Calculated properties

## CoFe₃O₆ [R3, rhombohedral]
PBE results
density: 5.51 g/cm3
decomposition energy ΔEd (compound minus competing phases): 43 meV atom⁻¹
cohesive energy per atom: 5.03 eV/atom
DOS at the Fermi level: 0.11 per eV per atom

## CoNi₃Ge₃Sb [Pm, monoclinic], no spin
r²SCAN results
shear elastic modulus: 59 GPa
E-modulus: 156 GPa

## CsMnF₄ [P4/n, tetragonal]
r2SCAN+U results
shear elastic modulus: 20 GPa
E-modulus: 51 GPa

## BeMo₂O₄ [Ima2, orthorhombic]
r2SCAN+U results
ΔEf: -2.12 eV/atom

## Na₅(O₂)₃ [I4̄m2, tetragonal]
r²SCAN results
calculated bandgap: 0.00 eV

## Cs3FeO3 [P-62m]
r²SCAN results
calculated min. direct gap: 0.98 eV

## CoGeTe [Pbca]
r2SCAN+rVV10 results
net magnetic moment μ: 0.00 μ_B/atom

## Cu2In2TiS4 [P42/mcm]
HSE06 results
calculated min. direct gap: 1.87 eV

## CaTiGe₃O₉ [P6̄c2, hexagonal]
r2SCAN+rVV10 results
net magnetic moment μ: 0.00 μ_B/atom

## Ge₃N₄ [I4̄3d, cubic]
r²SCAN results
volume per atom: 11.3 Å^3/atom

## ordered Li₂ZrBr₄.₅Cl₁.₅ [P1, triclinic]
r²SCAN results
volume per atom: 27.3 Å^3/atom

## Fe7TiO12 [R-3m]
r2SCAN+U results
remark: the magnetic order is undecided
largest atomic magnetic moment: 3.99 Bohr magnetons
saturation magnetization: 0.54 T
Fermi-level spin polarization magnitude: 100 %
lowest energy among non-FM spin configurations, referenced to FM: -142 meV per magnetic atom

## Rb₂IrTe₂ [Immm, orthorhombic]
r²SCAN results
remark: the magnetic order is undecided
largest atomic magnetic moment: 0.54 Bohr magnetons
saturation magnetization: 0.06 T
Fermi-level spin polarization magnitude: 8 %
lowest energy among non-FM spin configurations, referenced to FM: 0.0 meV per magnetic atom

## FeSbTe [P2₁/c, monoclinic]
r²SCAN results
ΔEf: -0.01 eV/atom

## Na₂PtP [Cmcm, orthorhombic]
r²SCAN results
density: 5.62 g/cm3
cohesive energy per atom: 3.41 eV/atom
DOS at the Fermi level: 0.60 per eV per atom

## Ba₂FeWO₆ [Fm3̄m, cubic]
r2SCAN+U results
density: 7.45 g/cm3
decomposition energy ΔEd (compound minus competing phases): -49 meV atom⁻¹